Calculated properties

HISS predicts that an O-vacancy defect with H and F added, near the a-HfO2/a-SiO2 heterointerface (0.3 angstroms inside the HfO2 (amorphous) from interface 1) (remark: one site in one model; the same calculation in HSE06 missed its lab check) has a transition level above valence band of amorphous HfO2 (+2/0) of 3.50 eV.